Simulation summary

6H-SiC in P6_3mc, +3% strain along [0001], no Poisson relaxation by PET-OMat-S (machine-learned potential) → strain energy per atom 14.53 meV/atom, longitudinal stress in uniaxial tension (+) or compression (−) 14.47 GPa
2H-ZnSe by r²SCAN+D3(BJ) → hole conductivity effective mass (directional harmonic mean) 0.336 m_0 [observed: ZnSe (zincblende, F-43m): hole mass = 0.6 m_e]
indium gallium aluminum nitride In2Ga3AlN6 in P3m1 by PET-OMat-S (machine-learned potential) → cell volume per atom 11 Å³/atom
hafnium zirconium sulfide Hf2ZrS6, 2D sheet, in-plane εxx = εyy = -2% by PBEsol → ⟨dNN⟩ 2.514 Å, vertical height h between the lowest and highest atoms 2.967 Å, smallest first-neighbour distance of zirconium 2.531 Å, distance from Zr to its farthest first-shell neighbor 2.536 Å